Formula; Symmetry; Case; lab value; Functional; Remark; Result
monoclinic ordered BeZnSe1.5S0.5; Cm; -; -; DFT-r2SCAN; doubtful; conduction-band effective mass 0.49 m₀
chalcopyrite ZnSnP2; I-42d; +1% biaxial strain in the (001) plane; unstrained ZnSnP2 (I-42d): band gap 1.62 eV; B3LYP; -; theoretical lowest direct band-gap energy E_dir 1.885 eV
Cu2SnSTeSe; P21; -; -; DFT-PBEsol; -; theoretical bandgap energy 0.0 eV
rhombohedral InPO2; R-3m; -; -; DFT-HSE06; -; lowest zone-center optical phonon frequency (negative if imaginary) -354.3 cm⁻¹